Simulation summary

- Sc6Te2Zn in P-62m, Ti_Sc (12-fold site), 1/18 substitution: HSE06 substitutional energy 0.38 eV
- Sc4PSe2S in P2/m, Te substituting for S, 1 in 4: PBEsol substitutional energy 2.17 eV
- Ir4Rh in C2/m, Pt substituting for Rh, 1 in 6: r2SCAN substitutional energy 0.34 eV
- perovskite GaO3Y, Sc_Y, 1/8 substitution: r2SCAN substitutional energy 0.73 eV